First-principles data

Q: What does r2SCAN give for the (100) orthorhombic Ga3Fe2Mn surface (space group Cmmm)?
A: The surface energy is 1.49 J/m².

Q: What does r2SCAN give for the (3-1-21) surface of Pd4Al3Ge (space group R3)?
A: The surface energy is 1.37 J/m².

Q: What does r2SCAN give for the (110) surface of Cu3Be (space group P4/mmm)?
A: The surface energy is 1.85 J/m².

Q: What does r2SCAN give for the (103) tetragonal CuNbZr surface (space group P4/nmm)?
A: The surface energy is 1.94 J/m².

Q: What does r2SCAN give for the (110) tetragonal Ni4CaAs2 surface (space group P42/mnm) (treated as non-magnetic)?
A: The surface energy is 1.32 J/m².

Task: estimate the r2SCAN result for the (110) orthorhombic AlNbHf2 surface (space group Cmcm).
Answer: surface energy 1.97 J/m²

Q: What does r2SCAN give for the (104) tetragonal Al4Rh3Fe surface (space group P4/mmm)?
A: The surface energy is 2.07 J/m².

Task: estimate the r2SCAN+rVV10 result for the (010) wurtz-stannite copper zinc silicon sulfide surface.
Answer: surface energy 0.44 J/m²